diamond cubic Si in Fd-3m, Zn on Si's site next to interstitial Cr, charge 0, spin 2, about Cs symmetry, nucleus: Cr with 1 Zn at 2.45 Å and 9 Si at 2.54 to 2.84 Å, part of the defect and with the most spin | DD-PBE0 on HSE06 geometries (remark: transition-metal guests' couplings missed their lab check; the orbital term is left out, and may be large) | ⁵³Cr isotropic HFCC a_iso: 13.6 MHz | axial part (A∥ − A_iso)/2 of the ⁵³Cr hyperfine tensor: -2.62 MHz
C in Fd-3m, substitutional Cr, charge 0, spin 1, about Td symmetry, nucleus: Cr with 12 C at 1.78 to 2.57 Å, part of the defect and with the most spin | r²SCAN on HSE06 geometries (remark: transition-metal guests' couplings missed their lab check; the orbital term is left out, and may be large; in a test radical the isotropic part was over 25% off the all-electron value) | ⁵³Cr isotropic HFCC a_iso: -1.53 MHz | axial part (A∥ − A_iso)/2 of the ⁵³Cr hyperfine tensor: 0.00 MHz